Simulation summary

According to r2SCAN, the (11-20) surface plane of SrCaCu2P2 (P-3m1) (d_slab = 6.0 Å) has an ionization energy of 3.9 eV.

At the r2SCAN level, the (100) surface of TiGeO4 (C2/m) (4.7 Å film) shows an ionization energy of 6.5 eV.

At the HSE06 level, the (010) surface plane of double perovskite La2CoPtO6 (d_slab = 11.6 Å) shows an ionization energy of 5.8 eV.

According to HISS, the (11-20) surface plane of cesium hexafluoroiodate(V) (R-3) (d_slab = 8.1 Å) has an ionization energy of 9.0 eV.

At the HSE06 level, the (010) surface plane of CsVSSe2 (P-1) (d_slab = 13.1 Å) shows an ionization energy of 4.4 eV.

According to r2SCAN+D3(BJ), the (100) surface plane of BeHg3S4 (I-42m) (d_slab = 5.6 Å) has an ionization energy of 6.3 eV.

At the r2SCAN level, the (010) surface of InGa4As5 (Cm) (4.1 Å film) shows an ionization energy of 5.4 eV.

At the PBEsol+D3 level, the (100) surface plane of K4AgCl5 (I4) (d_slab = 4.8 Å) shows an ionization energy of 4.8 eV.

According to PBEsol+D3, the (100) surface plane of matlockite-type BaFI (P4/nmm) (d_slab = 6.9 Å) has an ionization energy of 4.6 eV.

At the HISS level, the (11-20) surface plane of MgLa2MnO6 (R-3) (d_slab = 5.5 Å) shows an ionization energy of 7.5 eV.

According to PBEsol, the (100) surface plane of trirutile zinc tantalate (d_slab = 4.7 Å) has an ionization energy of 7.6 eV.

According to r2SCAN+D4, the (11-20) surface plane of sodium peroxide (P6_3/mmc) (d_slab = 3.7 Å) has an ionization energy of 2.5 eV.

According to MS2, the (010) surface plane of lead(IV) sulfide (Pnnm) (d_slab = 10.5 Å) has an ionization energy of 4.4 eV.

According to HSE06@PBE, a nanosheet of Sb2SeS2 has an ionization energy of 5.5 eV.

At the HISS level, the (110) surface of RbNa2Bi (Fm-3m) (16.9 Å film) shows an ionization energy of 3.0 eV.

According to r2SCAN, the (100) surface plane of α-yttrium fluorosulfide (P4/nmm) (d_slab = 9.3 Å) has an ionization energy of 5.7 eV.

At the HISS+SOC level, the (100) surface plane of CsLi2Sb (Pmmn) (d_slab = 14.3 Å) shows an ionization energy of 3.7 eV.

According to r2SCAN+rVV10, the (010) surface plane of Cu2ZnSiO4 (C2/m) (d_slab = 5.6 Å) has an ionization energy of 5.2 eV.

According to HSE06, the (100) surface plane of Pd2NiF8 (C2/m) (d_slab = 8.9 Å) (remark: not the ground state) has an ionization energy of 7.8 eV.

According to LDA, a nanosheet of YBiO2I2 (P4mm) (number of layers: 1) (remark: doubtful) has an ionization energy of 6.4 eV.

At the HISS level, a (010)-oriented slab of Mg2BN2Br (~10 Å thick, outermost B replaced by Ga) shows an ionization energy of 6.1 eV.

At the r2SCAN level, the (100) surface plane of potassium cyanamide (C2/m) (d_slab = 5.4 Å) shows an ionization energy of 2.7 eV.

According to revTPSS, the (110) surface plane of silver metaborate (I-42d) (d_slab = 8.2 Å) has an ionization energy of 5.6 eV.

At the HSE06 level, the (101) surface plane of Tl2SeBr6 (I4/m) (d_slab = 5.9 Å) shows an ionization energy of 7.3 eV.